Simulation summary

## M-phase (P21/c) HfO2 (011) film with 10 layers of metal ions and vacuum on both sides, clean surface
r2SCAN+rVV10 results
remark: not checked against measurements
interlayer spacing between cation layers 1 and 2 (numbered from the surface, averaged over both faces): 1.255 Å
interlayer spacing between cation layers 2 and 3 (numbered from the surface, averaged over both faces): 2.271 Å
interlayer spacing between cation layers 3 and 4 (numbered from the surface, averaged over both faces): 1.481 Å
interlayer spacing between cation layers 4 and 5 (numbered from the surface, averaged over both faces): 2.161 Å
interlayer spacing between cation layers 5 and 6 (numbered from the surface, averaged over both faces): 1.508 Å

## antipolar o-ZrO2 (010) film (Pbca, freestanding, 6 cation layers thick), hkl in the 10.1 × 5.3 × 5.1 Å cell setting, O → 2 F substitution at a coverage of 2 per 51 Å² on each surface
r2SCAN+rVV10 results
remark: not checked against measurements
interlayer spacing between cation layers 1 and 2 (numbered from the surface, averaged over both faces): 2.600 Å
interlayer spacing between cation layers 2 and 3 (numbered from the surface, averaged over both faces): 2.640 Å
interlayer spacing between cation layers 3 and 4 (numbered from the surface, averaged over both faces): 2.626 Å